* hydroxylated (-111) face of monoclinic-phase HfO2 bearing 2.3 terminal and 2.3 bridging OH groups per square nanometer, Cl atom (in Cl2Hf; bonded to Hf) of the adsorbed product of the step O-H* + O-HfCl3* → (O)2HfCl2* + HCl (earlier: HfCl4 binds at O-H and loses Cl as HCl), coverage 0.76 per nm²: r²SCAN ΔSCF on r²SCAN+rVV10 geometries (remark: its lab check passed, but had no case like this; the product may have lower forms) core-level Cl 2p3/2 binding energy (from the vacuum level of the adsorbate-free surface, calibrated to one measured line) 204.25 eV
* polar orthorhombic (Pca21) ZrO2 with Be on 3.12% of the cation sites and compensating vacancies on 1.56% of the O sites, (111) film at +2% biaxial strain, one quasi-random Zr31BeO63 cell, single domain, axis 1 the long one and 3 along the polarization as counted from fluorite: r²SCAN+rVV10 (remark: not checked against measurements) piezoelectric constant d33,f of a clamped film (along its normal) 1.17 pm/V
* H2S adsorbed on GaN(10-10), with one F on each top Ga and one H on each top N, coverage 1.01 per nm², intact: r²SCAN+rVV10 shortest hydrogen bond (N-H···S, from the surface's H to the acceptor) 2.56 Å, largest change in S-H bond length on adsorption 0.004 Å
* CNC(CH₃)NC(ads) → CH₃CNC(ads) + CN(ads) on Ru(101̄5): rev-vdW-DF2 (remark: this method missed its lab check) activation barrier from the adsorbed reactant 0.61 eV
* SiGe (F-43m) with In replacing 3.7% of the Ge atoms (8.7×10²⁰ cm⁻³), ordered alloy, periodic array of neutral dopants, at the undoped r2SCAN lattice, site symmetry -43m: r2SCAN meta-GGA (remark: not checked against measurements) mean nearest-neighbor distance of In 2.508 Å, displacement of In from the lattice site 0.00 Å, mean nearest-neighbor distance of the replaced atom in the undoped host 2.402 Å
* non-crystalline In-Zn oxide of metal composition In:Zn = 1:2, Zn atom (bonded to 3 O at 1.84 to 1.92 Å), defect-free, quenched sample 1: r²SCAN with semicore states (remark: such values missed their lab check; a learned potential made the glass) quadrupole coupling C_Q of ⁶⁷Zn 59.3 MHz
* low quartz (SiO2), B_Si–Cu_i pair, in its lowest form at each charge: HSE06 hybrid DFT (remark: the supercell may bias an open shell's anisotropy; not checked against measurements) transition level above the valence band top at a hydrostatic volume change of -1.5% (+1/0) 2.746 eV, transition level above the valence band top at a hydrostatic volume change of +1.5% (+1/0) 2.707 eV, transition level above the valence band top at -2% biaxial strain in the (001) plane (+1/0) 2.756 eV, transition level above the valence band top at +2% biaxial strain in the (001) plane (+1/0) 2.681 eV, transition level above the valence band top at -1% strain under uniaxial stress along [100] in the most favourable orientation (+1/0) 2.737 eV, transition level above the valence band top at +1% strain under uniaxial stress along [100] in the most favourable orientation (+1/0) 2.711 eV
* cubic intermetallic OsAl (space group #221), Al_Os defect: PBEsol + dilute-defect thermodynamics (remark: not checked against measurements) effective formation energy at low temperature (stoichiometric crystal) 1.07 eV
* the gas-phase reaction Al(N(CH3)2)2(Me-amd) → Al(N(CH3)2)2 + Me-amd, Me-amd: N,N'-dimethylacetamidinate: RPBE//PBE0-D3(BJ) (remark: not checked against measurements) reaction enthalpy at 298 K 399.8 kJ/mol
* gas-phase reaction Hf(NMe2)3(OMe) → Hf(NMe2)2(OMe) + NMe2: a collision-limit estimate on ωB97M-V//PBE0-D3(BJ) (remark: not checked against measurements) log10 of an upper bound on the high-pressure rate constant in s⁻¹ (200 °C) -22.7, log10 of an upper bound on the high-pressure rate constant in s⁻¹ (300 °C) -15.2, log10 of an upper bound on the high-pressure rate constant in s⁻¹ (400 °C) -10.0
* 5-layer-thick MoS2 film stacked AbA-BaB-AcA-CbC-BcB, sites lettered from the bottom, anions in capitals: rev-vdW-DF2 (remark: not checked against measurements) spacing between the facing atomic planes of layers 1 and 2 (from the bottom) 3.042 Å, spacing between the facing atomic planes of layers 2 and 3 (from the bottom) 3.016 Å, spacing between the facing atomic planes of layers 3 and 4 (from the bottom) 3.015 Å, spacing between the facing atomic planes of layers 4 and 5 (from the bottom) 3.041 Å
* a-InGaZnO4 at a low density of 5.53 g/cm³, O atom (bonded to 1 In, 1 Ga and 1 Zn at 1.80 to 2.17 Å), defect-free, quenched sample 4: HSE06 on r²SCAN geometries (remark: such values missed their lab check; a learned potential made the glass) quadrupole coupling C_Q of ¹⁷O 4.91 MHz
* S substituting for Ru at the metastable form of the coincidence interface of RuAl(110) with O-terminated α-quartz SiO2(0001), substituting for Ru 0.7 Å from the interface plane, one solute atom per 1.26 nm², matched at 10:6 surface cells, rotated by 0°, SiO2 strained by 1.1% and -1%: r2SCAN meta-GGA (remark: not checked against measurements; an idealized interface, with no sites tried inside the SiO2; the partner has distorted; the clean interface may be only metastable; a lower, rearranged form isn't counted; the host has moments that may be an artifact; the interface was relaxed in a higher electronic state; the solute relaxes over 1 Å off that site) segregation energy from a substitutional site in bulk RuAl (negative if bound) -2.49 eV
* CrB-type SrSi, axes c < a < b: r²SCAN + Boltzmann transport with electron-phonon scattering (remark: this method missed its lab check) phonon-limited resistivity at 295 K (along a) 49.8 μΩ cm, phonon-limited resistivity at 295 K (along b) 96.8 μΩ cm, phonon-limited resistivity at 295 K (along c) 23.8 μΩ cm, phonon-limited resistivity at 295 K (from the conductivity's mean over directions) 41.4 μΩ cm, electron mean free path at 295 K, as ρλ over the phonon-limited resistivity 10.3 nm
* gas-phase reaction Mo(MeCp)(CO)2(NO) + Si(NH2)4 → Mo(NH2)(CO)2(NO) + Si(NH2)3(cyclo[C(CH3)CHCHCHCH]), second reactant: a molecular model of an amino group; surface modeled: silicon nitride: r²SCAN-D4//ωB97X-D3(BJ) (remark: not checked against measurements; another of the model's groups binds in the highest saddle, which may lie too low) transition-state enthalpy at 298 K (relative to the separated reactants, singlet path, step 2 of 2) 131.9 kJ/mol
* dissociative electron attachment to gas-phase Ti(SiH3)Cl3 forming SiH3⁻ and TiCl3: B2GP-PLYP-D3(BJ)//ωB97X-D3(BJ) (remark: not checked against measurements) thermochemical threshold energy at 0 K 0.61 eV
* gas-phase dissociative electron attachment e⁻ + AlCl2(SMe) → AlCl(SMe)⁻ + Cl: ωB97M-V//ωB97X-D3(BJ) (remark: not checked against measurements) thermochemical threshold energy at 0 K 2.90 eV
* tetragonal Hf1 O4 Si1 (space group #141), Zn_Hf defect: r2SCAN meta-GGA distance from the Zn atom to its nearest neighbour, O (charge 0) 2.00 Å, displacement of the Zn atom from the lattice site (charge 0) 0.33 Å, distance from the Zn atom to its nearest neighbour, O (charge -1) 2.06 Å, displacement of the Zn atom from the lattice site (charge -1) 0.16 Å, distance from the Zn atom to its nearest neighbour, O (charge -2) 2.12 Å, displacement of the Zn atom from the lattice site (charge -2) 0.00 Å
* amorphous In-Ga-Zn oxide (In:Ga:Zn = 2:1:3), In atom (bonded to 6 O; 3.34 Å from the defect) at an O vacancy (charge +2; the missing O was bonded to 2 In and 1 Zn; nearest metals Zn at 2.1 Å, In at 2.2 Å, In at 2.3 Å, In at 3.3 Å and Zn at 3.5 Å): LAK on r²SCAN geometries (remark: such values missed their lab check, which had only other elements; a learned potential made the glass; the sign means little, as η is near 1) quadrupole coupling C_Q of ¹¹⁵In -208 MHz
* third intermediate in the aqueous cleavage of the Si-O bond of SiF3-OSi(OH)3 (a cluster model of SiO2) by HF with H3O⁺, 3 further explicit waters, etchant at 1 mol/L, its parts already together, associative path; at this point: adduct: ωB97M-V/SMD//B3LYP-D4 Si-O Wiberg bond order (bond to the leaving group) 0.37, intrinsic atomic orbital charge on the central Si 2.01 e, intrinsic atomic orbital charge on the leaving O -0.84 e
* gas-phase reaction La(OEt)3 + H2O → La(OH)(OEt)2 + EtOH: ωB97M-V//PBE0-D3(BJ) (remark: not checked against measurements) reaction enthalpy at 298 K 4.9 kJ/mol, Gibbs energy of reaction at 298 K and 1 bar -1 kJ/mol, Gibbs energy of reaction at 500 K and 1 bar -7 kJ/mol, Gibbs energy of reaction at 700 K and 1 bar -13 kJ/mol
* the gas-phase reaction Ti(N(CH3)2)4 + cyclo[NHSiH2NHSiH2] → Ti(cyclo[NSiH2NHSiH2])(N(CH3)2)3 + HN(CH3)2, second reactant: a molecular model of a silazane ring of two Si; surface modeled: silicon nitride: transition-state theory with Eckart tunneling on ωB97M-V//ωB97X-D3(BJ) (remark: not checked against measurements; a structure keeps a stray imaginary mode) log10 of the rate constant in cm³ molecule⁻¹ s⁻¹ (100 °C, high-pressure limit) -20.8, log10 of the rate constant in cm³ molecule⁻¹ s⁻¹ (200 °C, high-pressure limit) -19.8, log10 of the rate constant in cm³ molecule⁻¹ s⁻¹ (300 °C, high-pressure limit) -19.1, log10 of the rate constant in cm³ molecule⁻¹ s⁻¹ (400 °C, high-pressure limit) -18.6
* orthorhombic sodium palladium silicide NaPd3Si2 (space group #44), r2SCAN structure, axes c < a < b: HSE06 hybrid DFT ballistic conductance per area (across the (001) plane) 0.222 ×10¹⁵ S/m², ballistic conductance per area (across the (100) plane) 0.210 ×10¹⁵ S/m², ballistic conductance per area (across the (010) plane) 0.247 ×10¹⁵ S/m², ballistic conductance per area (across the (110) plane) 0.239 ×10¹⁵ S/m², ballistic conductance per area (across the (101) plane) 0.233 ×10¹⁵ S/m², ballistic conductance per area (across the (011) plane) 0.232 ×10¹⁵ S/m²
* Si–H bond rupture in aqueous medium with F⁻ as the etching species (SiGe represented by the cluster Si(GeH3)F2–H), 3 further explicit waters, etchant at 1 mol/L, associative path: LC-ωPBE-D3(BJ)/SMD//B3LYP-D4 (remark: this method missed its lab check) Gibbs energy barrier at 25 °C (largest rise from the reactants or any minimum reached first) 82.0 kJ/mol, log10 of the Eyring rate per bond in s⁻¹ (25 °C, 1 mol/L of etchant) -1.6